Computed values

HSE06+BSE run on CaIn2TiO6 in R3, rhombohedral (remark: doubtful: the reference from which the result counts may be unsound) finished: electron–hole binding energy of the lowest direct excitonic state = 0.411 eV
DFT-LDA run on Pb5SeTe4 in R3m, rhombohedral finished: volume = 39.9 Å³/atom
DFT-LDA run on Ge9C in R3m, rhombohedral finished: DOS within ~0.2 eV of E_F = 0.074 states/eV per atom
PBE0 run on NaICl2 in C2/c, monoclinic finished: computed E_g (direct) = 3.550 eV
r2SCAN-L run on CaHfNbIr2 in I-4m2, tetragonal, at the lattice parameters of CaTiNbIr2 finished: computed electronic band gap = 0.00 eV
HSE06+D3(BJ) run on N2S3O2 in C2/c, monoclinic, pressure: 2 GPa finished: computed E_g (direct) = 2.284 eV
r²SCAN run on Sc2Te2Se in Cc, monoclinic finished: lowest zone-center optical phonon frequency (negative if imaginary) = 60.09 cm⁻¹
PET-MAD-S 1.6 (machine-learned potential) run on In2Ga3P3Bi2 in R3m, rhombohedral finished: volume = 26.7 Å³/atom
PBEsol on HSE06 bands + spin-orbit coupling run on ScAlN2 in C2/m, monoclinic, +2% axial strain in the [100] direction finished: directionally averaged electron mobility at 300 K = 258.9 cm² V⁻¹ s⁻¹, electron mobility along the stress direction at 300 K = 305.3 cm² V⁻¹ s⁻¹, mean electron mobility transverse to the applied stress at 300 K = 235.8 cm² V⁻¹ s⁻¹, Tr(μ_h)/3 at T = 300 K = 175.0 cm² V⁻¹ s⁻¹, 300 K mobility of holes in the loading direction = 129.9 cm² V⁻¹ s⁻¹, mean hole mobility transverse to the applied stress at 300 K = 197.6 cm² V⁻¹ s⁻¹
GGA-PBEsol run on shcherbinaite (vanadia), (001) biaxial strain, ε_∥ = +1%, ε_⊥ = 0 finished: strain energy E_s = 2.652 meV atom⁻¹, mean in-plane stress σ_∥ (positive = tensile) = 3.298 GPa
BEEF-vdW run on LaTi2Ni in P4/mmm, tetragonal finished: DOS within ~0.2 eV of E_F = 1.467 states/eV per atom
r²SCAN run on Mg2Ru3In in Cmmm, orthorhombic finished: DOS within ~0.2 eV of E_F = 1.326 states/eV per atom